Calculated properties

r²SCAN gives PtSe (P4₂/mmc, tetragonal) a heat of formation of -0.38 eV atom⁻¹.
r2SCAN+rVV10 predicts that TaO2 (C2/m) has a heat of formation of -2.81 eV atom⁻¹.